Al2Ni5Ge (space group Cmmm) / r2SCAN / crystallographic density Dx 7.64 g/cc / energy above the convex hull of competing phases 8 meV per atom / cohesive energy of the solid 4.73 eV per atom / N(EF) 0.66 per eV per atom
Pd7Te (space group Fm-3m) / r2SCAN / crystallographic density Dx 11.56 g/cc / energy above the convex hull of competing phases 40 meV per atom / cohesive energy of the solid 3.99 eV per atom / N(EF) 1.29 per eV per atom
MnSb4O12 (space group P2) / r2SCAN+U / crystallographic density Dx 5.83 g/cc / energy above the convex hull of competing phases 86 meV per atom
grossite monocalcium dialuminate / r2SCAN / crystallographic density Dx 2.90 g/cc / energy above the convex hull of competing phases 3 meV per atom / cohesive energy of the solid 6.34 eV per atom [lab value: density = 2.91 g/cm³ (monoclinic)]
orthorhombic rubidium calcium trifluoride / r2SCAN / crystallographic density Dx 3.47 g/cc / energy above the convex hull of competing phases -9 meV per atom / cohesive energy of the solid 4.80 eV per atom [lab value: RbCaF3 (cubic perovskite, Pm-3m): density = 3.429 g/cm³ (298 K, X-ray density)]
FeMn3Ge2 (space group Ibam) / r2SCAN / crystallographic density Dx 6.94 g/cc / energy above the convex hull of competing phases 7 meV per atom / cohesive energy of the solid 3.85 eV per atom / N(EF) 0.71 per eV per atom
CaBaTe4 (space group P4/nbm) / r2SCAN / crystallographic density Dx 5.38 g/cc / energy above the convex hull of competing phases 34 meV per atom / cohesive energy of the solid 3.52 eV per atom
AlSiCN (space group Pmn21) / r2SCAN+rVV10 / crystallographic density Dx 3.25 g/cc / energy above the convex hull of competing phases 53 meV per atom / cohesive energy of the solid 6.21 eV per atom
Na2UO4 (space group Pbam) / r2SCAN / crystallographic density Dx 5.97 g/cc / energy above the convex hull of competing phases -28 meV per atom / cohesive energy of the solid 5.53 eV per atom [lab value: Na2UO4 (phase not stated): density = 5.51 g/cm³]
Ga2Ta5As (space group I4/mcm) / r2SCAN+rVV10 / crystallographic density Dx 14.22 g/cc / energy above the convex hull of competing phases -5 meV per atom / cohesive energy of the solid 6.73 eV per atom / N(EF) 0.19 per eV per atom
Ba2VN3 (space group Cmce) / r2SCAN / crystallographic density Dx 5.51 g/cc / energy above the convex hull of competing phases -181 meV per atom / cohesive energy of the solid 5.14 eV per atom
Ti3ON (space group Imm2) / r2SCAN / crystallographic density Dx 5.15 g/cc / energy above the convex hull of competing phases 56 meV per atom / cohesive energy of the solid 6.28 eV per atom / N(EF) 0.68 per eV per atom
Nb3P (space group Pm-3n) / r2SCAN / crystallographic density Dx 8.01 g/cc / energy above the convex hull of competing phases 227 meV per atom / cohesive energy of the solid 6.17 eV per atom / N(EF) 0.38 per eV per atom [lab value: Nb3P (P42/n): density = 7.875 g/cm³ (X-ray)]
L10-ordered GaMn / r2SCAN / crystallographic density Dx 7.33 g/cc / energy above the convex hull of competing phases -50 meV per atom / cohesive energy of the solid 3.27 eV per atom / N(EF) 0.33 per eV per atom
Ga2SiSe (space group I-42d) / r2SCAN / crystallographic density Dx 4.42 g/cc / energy above the convex hull of competing phases 37 meV per atom / cohesive energy of the solid 3.53 eV per atom
NiVF6 (space group R-3) / r2SCAN+U / crystallographic density Dx 3.87 g/cc / energy above the convex hull of competing phases -20 meV per atom